First-principles data

At the GGA-PBEsol level, the γ-zirconium monohydride (101) surface (slab thickness = 10.8 Å) shows an average DOS within approximately ±0.2 eV of the Fermi level of 0.750 states/eV per atom.